Q: What does r2SCAN meta-GGA give for the (011) facet of NiAuIn [Imma] (remark: on (011), next to Ni)?
A: The E$_a$(H$_2$* dissociation, r2SCAN) is 0.11 eV and the transition-state energy E$_{TS}$ for dissociative adsorption of H$_2$ (r²SCAN) is -0.12 eV.